First-principles data

Mg2Cu3SbO6 (space group R-3c) | DFT-r2SCAN | avg. Bader vol. (Cu) 15.3 Å³ | avg. Bader vol. (Mg) 4.6 Å³ | avg. Bader vol. (Sb) 9.0 Å³ | avg. Bader vol. (O) 13.0 Å³
Na5BaBr7 (space group Cmcm) | r²SCAN+rVV10 | avg. Bader vol. (Na) 9.5 Å³ | avg. Bader vol. (Ba) 27.1 Å³ | avg. Bader vol. (Br) 41.3 Å³
SnPd6Ca5 (space group Immm) | DFT-r2SCAN | avg. Bader vol. (Ca) 13.3 Å³ | avg. Bader vol. (Pd) 27.0 Å³ | avg. Bader vol. (Sn) 20.4 Å³
CsHPO3F (space group P-1) | DFT-r2SCAN | avg. Bader vol. (Cs) 36.0 Å³ | avg. Bader vol. (H) 1.2 Å³ | avg. Bader vol. (P) 3.0 Å³ | avg. Bader vol. (O) 18.8 Å³ | avg. Bader vol. (F) 17.4 Å³
Be13Sr (space group Fm-3c) | DFT-r2SCAN | avg. Bader vol. (Sr) 16.3 Å³ | avg. Bader vol. (Be) 9.6 Å³
Sr4N2AtBr (space group R-3m) | r²SCAN+rVV10 | avg. Bader vol. (Sr) 19.4 Å³ | avg. Bader vol. (N) 23.6 Å³ | avg. Bader vol. (At) 45.6 Å³ | avg. Bader vol. (Br) 36.6 Å³
Sn2AuPd3La2 (space group P3m1) | DFT-r2SCAN | avg. Bader vol. (La) 21.4 Å³ | avg. Bader vol. (Pd) 21.4 Å³ | avg. Bader vol. (Au) 25.6 Å³ | avg. Bader vol. (Sn) 24.1 Å³
Au5Y6 (space group Immm) | DFT-r2SCAN | avg. Bader vol. (Y) 17.1 Å³ | avg. Bader vol. (Au) 33.9 Å³
ZnCuMg2 (space group Cmcm) | DFT-r2SCAN | avg. Bader vol. (Mg) 6.8 Å³ | avg. Bader vol. (Cu) 30.5 Å³ | avg. Bader vol. (Zn) 22.0 Å³
Ga2InTi5 (space group I4/mcm) | DFT-r2SCAN | avg. Bader vol. (Ti) 13.5 Å³ | avg. Bader vol. (In) 28.0 Å³ | avg. Bader vol. (Ga) 22.1 Å³
GaIn2F5 (space group C2/c) | r²SCAN+rVV10 | avg. Bader vol. (In) 29.2 Å³ | avg. Bader vol. (Ga) 6.5 Å³ | avg. Bader vol. (F) 13.6 Å³
Fe2Ba2O5 (space group P4/mmm) | r²SCAN+U | avg. Bader vol. (Ba) 22.0 Å³ | avg. Bader vol. (Fe) 9.3 Å³ | avg. Bader vol. (O) 13.3 Å³
La2TiIr3P4 (space group P-4m2) | DFT-r2SCAN | avg. Bader vol. (La) 19.7 Å³ | avg. Bader vol. (Ti) 10.9 Å³ | avg. Bader vol. (Ir) 19.9 Å³ | avg. Bader vol. (P) 16.3 Å³
InPdRh2Sc4 (space group R-3m) | DFT-r2SCAN | avg. Bader vol. (Sc) 11.0 Å³ | avg. Bader vol. (Rh) 26.5 Å³ | avg. Bader vol. (Pd) 24.0 Å³ | avg. Bader vol. (In) 25.5 Å³
ordered Cs0.6Rb0.4Br (space group C2/m) | r²SCAN+rVV10 | avg. Bader vol. (Cs) 40.6 Å³ | avg. Bader vol. (Rb) 30.4 Å³ | avg. Bader vol. (Br) 48.7 Å³
Y2Fe3Al9 (space group C2/c) | DFT-r2SCAN | avg. Bader vol. (Y) 15.5 Å³ | avg. Bader vol. (Fe) 24.6 Å³ | avg. Bader vol. (Al) 13.6 Å³
Zn3Au2Cu6 (space group P-1) | DFT-r2SCAN | avg. Bader vol. (Cu) 12.2 Å³ | avg. Bader vol. (Au) 19.5 Å³ | avg. Bader vol. (Zn) 12.3 Å³
Zn8Mg4La (space group I4/mmm) | DFT-r2SCAN | avg. Bader vol. (La) 23.8 Å³ | avg. Bader vol. (Mg) 7.1 Å³ | avg. Bader vol. (Zn) 21.2 Å³
Ir2NiCr2 (space group C2/m) | DFT-r2SCAN | avg. Bader vol. (Cr) 9.6 Å³ | avg. Bader vol. (Ni) 11.0 Å³ | avg. Bader vol. (Ir) 17.3 Å³
Rb2Ti2Se5 (space group C2/c) | r²SCAN+rVV10 | avg. Bader vol. (Rb) 27.0 Å³ | avg. Bader vol. (Ti) 10.7 Å³ | avg. Bader vol. (Se) 36.0 Å³
C13H14AgF3N2O5S (space group P-1) | r²SCAN+rVV10 | avg. Bader vol. (Ag) 21.2 Å³ | avg. Bader vol. (C) 9.3 Å³ | avg. Bader vol. (O) 16.2 Å³ | avg. Bader vol. (N) 12.1 Å³ | avg. Bader vol. (H) 6.3 Å³ | avg. Bader vol. (S) 4.8 Å³
Cs3BaAs2O8 (space group C2/m) | DFT-r2SCAN | avg. Bader vol. (Cs) 34.9 Å³ | avg. Bader vol. (Ba) 24.2 Å³ | avg. Bader vol. (As) 8.0 Å³ | avg. Bader vol. (O) 17.8 Å³
LaBa4Se5 (space group I4/mmm) | r²SCAN+rVV10 | avg. Bader vol. (Ba) 27.9 Å³ | avg. Bader vol. (La) 25.9 Å³ | avg. Bader vol. (Se) 40.8 Å³
Zr6NiSe2 (space group P-62m) | DFT-r2SCAN | avg. Bader vol. (Zr) 17.8 Å³ | avg. Bader vol. (Ni) 20.0 Å³ | avg. Bader vol. (Se) 24.1 Å³